Calculated properties

compound & symmetry & method & calculated minimum direct band gap [eV] \\
\hline
RaIn2Te4 & Cccm & hybrid DFT (HSE06) & 1.90 \\